First-principles data

amorphous SiO2 with 4.1 Si-CH3 per nm², etch step (*O)3Si(CH3) + HF(g) + HF(g) → (*O)2SiF(CH3) + *OH + HF(g) (HF breaking the Si-O back bond, with a second HF as the proton's relay), at the Si that starts bonded to O at 1.62, O at 1.64, O at 1.67 and C at 1.85 Å, whose 1.62 Å bond breaks, 1.45 nm² cell by RPBE//r²SCAN+rVV10 (remark: not checked against measurements; a better way to the gas may need less; may include the release of crowding strain; one patch of a glass that a learned potential made; one site of one small amorphous model) -> desorption energy of the gas-phase product 0.17 eV
Rh(CH<sub>2</sub>CHCH<sub>2</sub>)<sub>3</sub> + O → Rh(CH<sub>2</sub>CHCH<sub>2</sub>)<sub>2</sub>(CH<sub>2</sub>CHCH) + OH reaction with all species adsorbed on Rh(211) by harmonic transition-state theory on r²SCAN+rVV10//rev-vdW-DF2 (remark: the same calculation in rev-vdW-DF2 missed its lab check on barriers; the slab's lower magnetic state isn't used) -> log10 k<sub>fwd</sub> (s⁻¹ per site, unit coverages) at 200 °C -1.6, log10 k<sub>fwd</sub> (s⁻¹ per site, unit coverages) at 300 °C 0.8, log10 k<sub>fwd</sub> (s⁻¹ per site, unit coverages) at 400 °C 2.6, log10 of the site-normalized backward rate constant in s⁻¹ at unit coverages, 300 °C -5.9
HfCp(NMe2)3 adsorbed on diamond(100)-(2×1), with one H on each dimer atom, molecular adsorption, coverage 0.99 nm⁻² by HSE06-D3//r²SCAN+rVV10 (remark: not checked against measurements) -> adsorption energy (negative if bound) -0.78 eV
V_O–S complex near the a-Al<sub>2</sub>O<sub>3</sub>/a-In<sub>3</sub>GaZn<sub>2</sub>O<sub>8</sub> interface, 0.4 Å into the a-In<sub>3</sub>GaZn<sub>2</sub>O<sub>8</sub> from interface 1 by DFT-r2SCAN (remark: one site in one model; a lower structure may be missing; not checked against measurements) -> binding energy of S relative to a free S atom (positive if bound), Fermi level at the CBM of amorphous In<sub>3</sub>GaZn<sub>2</sub>O<sub>8</sub> 2.56 eV
Cu(111) (clean surface), reaction [C6H5S]* + HfCp(NMe2)3 → NMe2* + [C6H5S]Hf(C5H5)(NMe2)2 (HfCp(NMe2)3 = (cyclopentadienyl)tris(dimethylamido)hafnium) at a full inhibitor layer of benzenethiol (bound by PhSH → C6H5S* + ½ H2; 5.4 per nm²), 1.48 nm² supercell by rev-vdW-DF2//r²SCAN+rVV10 (remark: not checked against measurements; a surface atom is drawn up, over an unknown barrier) -> reaction energy with the products still adsorbed, referenced to the separated reactants 0.48 eV, energy of the separated products relative to the separated reactants 1.98 eV
a-Al<sub>2</sub>O<sub>3</sub> (7.2 OH/nm²), reaction OH* + tBuCOOH → O2CtBu* + H2O (tBuCOOH = pivalic acid), 1.11 nm² supercell by HSE06-D3(BJ)//r²SCAN+rVV10 (remark: r2SCAN+rVV10 missed its lab check on barriers; one patch of a glass that a learned potential made; the slab has a lower form) -> ΔE‡ relative to the separated reactants -1.19 eV
C<sub>2</sub>H<sub>5</sub>* dissociation to C<sub>2</sub>H<sub>4</sub>* + H* on the CoSi<sub>2</sub>(110) surface exposing both Co and Si by harmonic transition-state theory on optB88-vdW//rev-vdW-DF2 (remark: the same calculation in rev-vdW-DF2 missed its lab check on barriers; the barrier may be too low, as DFT didn't follow the whole path) -> log10(k<sub>1</sub>/s⁻¹), forward step, T = 200 °C 4.3, log10(k<sub>1</sub>/s⁻¹), forward step, T = 300 °C 5.7, log10(k<sub>1</sub>/s⁻¹), forward step, T = 400 °C 6.7, log10 of the site-normalized backward rate constant in s⁻¹ at unit coverages, 300 °C 4.8
amorphous multicomponent oxide with In, Ga and Zn cations in a mole ratio of 1:1:2, In atom (with a share of the trapped electrons; neighbours O at 2.19, 2.22, 2.23 and 2.42 Å; nearest metal Zn at 2.85 Å; 3.47 Å from the defect) at an O vacancy holding one H (charge -1; as H on metal; the missing O was bonded to 1 In, 1 Ga and 2 Zn; nearest metals Zn at 2.0 Å, Ga at 2.0 Å, In at 2.1 Å, Zn at 2.3 Å and Zn at 3.4 Å) by LAK ΔSCF on r²SCAN geometries (remark: not checked against measurements; a learned potential made the glass; it may ionize in a larger cell; metals trap two of the electrons, and in HSE06 such forms are almost never as stable as charge +1; without the cell's charged background, about 0.2 eV higher per unit of positive charge) -> XPS chemical shift ΔE<sub>b</sub> of the In 3d level relative to its mean in the defect-free film -0.54 eV
hydrogen-covered (0001) face of 4H-SiC with bilayer-high surface steps, reaction H* + H* → H2(g) (recombinative desorption) at an atom of a step's edge and the lower terrace's nearest (C-H and Si-H), 2.62 nm² surface cell by transition-state theory on RPBE//r²SCAN+rVV10 (remark: r2SCAN+rVV10 missed its lab check on barriers) -> decadic logarithm of the kinetic constant for passing over the barrier, k in s⁻¹, at 1100 °C 1.8, decadic logarithm of the kinetic constant for passing over the barrier, k in s⁻¹, at 1350 °C 3.8, decadic logarithm of the kinetic constant for passing over the barrier, k in s⁻¹, at 1600 °C 5.4
Li-In co-doped h-BN-like ZnO (8.33% Li, 8.33% In of cation sites), constrained to be planar, zero stress, one Zn<sub>40</sub>Li<sub>4</sub>In<sub>4</sub>O<sub>48</sub> special quasirandom structure (SQS) by DFT-PBEsol (remark: not checked against measurements) -> cell length a 3.435 Å, lattice constant c 4.503 Å
ZrO<sub>2</sub>:Sr (Pca2₁, 3.12% cation-site substitution, 1.56% of O sites vacant for charge balance), (001) film, in-plane biaxial strain -1%, a single quasi-random Zr<sub>31</sub>SrO<sub>63</sub> configuration by DFT (LDA) (remark: not checked against measurements) -> cell length a 5.170 Å, b-axis lattice parameter 4.971 Å, lattice constant c 5.090 Å
Y_i in amorphous InGaZnO<sub>4</sub>, q = +3, cell-to-cell mean by DD-PBE0 on r²SCAN geometries (remark: not checked against measurements; a learned potential made the glass) -> effective migration barrier over 10 Å, measured from the lowest site 3.49 eV
amorphous In-Ga-Zn oxide (In:Ga:Zn = 4:2:3), O atom (of a hydroxyl; neighbours Zn at 2.09 Å (which has 5 O), In at 2.18 Å (6 O), In at 2.34 Å (6 O); H at 0.994 Å; 0.99 Å from the defect) at interstitial H (charge +1; as a hydroxyl; nearest metals Zn at 2.3 Å, In at 2.6 Å, In at 2.6 Å, Zn at 2.6 Å and In at 3.0 Å) by r²SCAN with half a core hole (remark: such values missed their lab check; a learned potential made the glass; the structure isn't a minimum in HSE06; includes a lasting rearrangement of the glass) -> O K-edge onset energy relative to that of the same atom in the defect-free cell 1.69 eV, defect-induced shift of the same atom's O K-edge absorption centroid 1.38 eV
stepped Si(001)-(2×1) with rebonded SB steps, H-terminated except at the reaction site, reaction PH2* + H* → PH* + H2(g) (elimination from an adsorbed fragment; the group's H leaves with the other site's H) at two neighbouring rebonded atoms at a step's foot (Si-PH2 and Si-H), 4.73 nm² surface cell by HSE06-D3(BJ)//r²SCAN+rVV10 (remark: not checked against measurements; the saddle may be that of another motion) -> activation energy 2.43 eV
amorphous multicomponent oxide with In, Ga and Zn cations in a mole ratio of 2:3:1, In atom (bonded to 6 O; 2.72 Å from the defect) at an O vacancy holding two H (charge +2; as one H on metal and a hydroxyl; the missing O was bonded to 2 In, 1 Ga and 1 Zn; nearest metals Ga at 1.8 Å, In at 2.2 Å, Zn at 2.5 Å, In at 2.5 Å and In at 3.6 Å) by DFT-r2SCAN (remark: such values missed their lab check, which had only other elements; a learned potential made the glass; the sign means little, as η is near 1) -> C_Q(¹¹⁵In) 282 MHz, electric-field-gradient (EFG) asymmetry η 0.90
bare Cu(111) versus amorphous SiO2 with 4.1 OH per nm², initial uptake of MoOCl4 with no inhibitor, precursor at 10 Pa by transition-state theory on rev-vdW-DF2//r²SCAN+rVV10 (no better than guessing on published processes) (remark: this method missed its lab check on sticking probabilities; first steps on ideal surfaces, not a film's selectivity; one patch of a glass that a learned potential made; the slab has a lower form; this approach missed its lab check on selectivity; uptake on Cu(111) may be too high) -> log10[uptake rate on Cu(111) / uptake rate on SiO<sub>2</sub>] at 250 °C 2.3, log10[uptake rate on Cu(111) / uptake rate on SiO<sub>2</sub>] at 400 °C 2.1
N on O's site in amorphous In-Ga-Zn oxide (In:Ga:Zn = 10:1:1), at an O site originally bonded to Ga at 1.84 Å, Ga at 1.86 Å, Zn at 1.94 Å by DFT-r2SCAN (remark: a learned potential made the glass; not checked against measurements, and a related check on crystals missed; the RPA puts such levels lower in energy; one site in one model; includes a lasting rearrangement of the glass) -> E<sub>CBM</sub> - E(+/-) -0.15 eV
RP-structured Sr<sub>3</sub>Ti<sub>2</sub>O<sub>7</sub>, (001) film at -2% biaxial strain, space group Ccce by r²SCAN+rVV10 (remark: not checked against measurements) -> strain energy referenced to the fully relaxed, stress-free cell 130.8 meV per formula unit, average in-plane stress (tensile positive) -6.7 GPa
gaseous TiClBr2, name: dibromochlorotitanium by B2GP-PLYP-D3(BJ)//ωB97X-D3(BJ) -> vertical IP 8.61 eV
low-density amorphous InGaZnO<sub>4</sub> (4.75 g/cm³), Ga atom (bonded to 4 O; 3.10 Å from the defect) at interstitial H (charge +1; as a hydroxyl; nearest metals Ga at 2.2 Å, Zn at 2.3 Å, Zn at 2.4 Å, In at 3.1 Å and Ga at 3.1 Å) by DFT-r2SCAN (remark: not checked against measurements; a learned potential made the glass; includes a lasting rearrangement of the glass; without the cell's charged background, about 0.2 eV higher per unit of positive charge; with the core hole its sign may differ) -> Ga 1s binding energy shift in the initial-state approximation, relative to the Ga mean in the pristine film -0.03 eV, Ga 1s BE shift (initial state only, same atom, defective minus pristine) -0.09 eV
amorphous multicomponent oxide with In, Ga and Zn cations in a mole ratio of 3:1:2, In atom (bonded to 5 O and 1 H; to 6 O without the defect; 2.35 Å from the defect) at an O vacancy holding one H (charge -1; as H on metal; the missing O was bonded to 2 In and 1 Ga; nearest metals Ga at 1.8 Å, In at 2.2 Å, In at 2.4 Å, Ga at 3.4 Å and Zn at 3.5 Å) by DFT-r2SCAN (remark: not checked against measurements; a learned potential made the glass; it may ionize in a larger cell; metals trap two of the electrons, and in HSE06 such forms are almost never as stable as charge +1; without the cell's charged background, about 0.2 eV higher per unit of positive charge; with the core hole its sign may differ) -> In 1s binding energy shift in the initial-state approximation, relative to the In mean in the pristine film -0.26 eV, In 1s BE shift (initial state only, same atom, defective minus pristine) 0.17 eV
Hf<sub>0.5</sub>Zr<sub>0.5</sub>O<sub>2</sub>:Ca (Pca2₁, 3.12% cation-site substitution, 1.56% of O sites vacant for charge balance), (111) film, in-plane biaxial strain +3%, a single quasi-random Zr<sub>16</sub>Hf<sub>15</sub>CaO<sub>63</sub> configuration by DFT-PBEsol (remark: not checked against measurements) -> cell length a 5.306 Å, b-axis lattice parameter 5.105 Å, lattice constant c 5.119 Å
bare C54-TiSi2(001), reaction [C2H3O2]* + Hf(NMe2)4 → NMe2* + [C2H3O2]Hf(NMe2)3* (Hf(NMe2)4 = tetrakis(dimethylamido)hafnium) at a full inhibitor layer of acetic acid (bound by AcOH → C2H3O2* + H*; 3.2 per nm²), 1.57 nm² cell, gas at 10 Pa by transition-state theory on r²SCAN+rVV10 (remark: not checked against measurements; from a constrained structure, not a true saddle; the product can fall back, so it assumes a further step that takes 1 s; the slab has a lower form; with estimated vibrations) -> log10 of the site-normalised net rate (s⁻¹) at 150 °C, parallel reactions not considered -16.3, log10 of the site-normalised net rate (s⁻¹) at 250 °C, parallel reactions not considered -17.1, log10 of the site-normalised net rate (s⁻¹) at 350 °C, parallel reactions not considered -17.6
regular Si-O bond near the interface of SiO2 on the polar faces of 4H-SiC, 0.1 Å into the amorphous SiO2 from interface 1, the Si face, (0001), of 4H-SiC against SiO2, total charge 0, reaction: Si-O + H2O → Si-OH + H-O by DFT-HSE06 (remark: one path at one site in one model; the bonds that change differ from those named; not checked against measurements) -> forward reaction barrier 5.14 eV, reverse activation energy 0.18 eV, ΔE = E<sub>final</sub> − E<sub>initial</sub> 4.97 eV